PBEsol+DMFT run on NbMoPt6 (space group P4/mmm, #123), -0.5% equibiaxial strain in (001) finished: largest lasting moment of a d shell in the paramagnet = 1.221 μB, largest instantaneous moment of a d shell = 2.144 μB, mass enhancement of the quasiparticles = 1.512
PBEsol+DMFT run on Mo2Au (space group I4/mmm, #139), at 20 gigapascals finished: largest lasting moment of a d shell in the paramagnet = 0.105 μB, largest instantaneous moment of a d shell = 1.756 μB, mass enhancement of the quasiparticles = 1.111